Simulation summary

FeB-type TiSi (space group Pnma), (100) surface, 9.6 Å film / DFT (LDA) / density of states within about 0.2 eV of the Fermi level: 0.552 states/eV per atom
TiSnS4 (space group #12) / DFT (LDA) / volume: 19.7 Å³/atom
Nb2VSn (space group #40) / AM05 (remark: doubtful) / density of states within about 0.4 eV of the Fermi level: 1.112 states/eV per atom
W4Se5Te3 (space group #156), iodine-for-selenium substitution (I_Se) (site 3 of 5), x_I = 20% / hybrid DFT (HSE06) (remark: doubtful) / net spin moment of the cell: 0.040 μB / largest spin moment on one atom: 0.030 μB
GeSi3O8 (space group #65), neutral oxygen monovacancy (V_O) (site 2 of 3), simulation box of 24 atoms / DFT (PBEsol) / calculated widest gap near the Fermi level: 3.002 eV / calculated gap between filled and empty levels: 3.002 eV
BST50 (space group #225) / DFT (PBE) / volume: 12.7 Å³/atom
ZrSn2Se3S3, isolated sheet / DFT (r2SCAN) (remark: doubtful) / electron affinity: 5.66 eV
rock-salt yttrium bismuthide(001) slab, d_slab = 6.3 Å / MACE-MPA-0 (machine-learned potential) / surface energy: 0.48 J/m2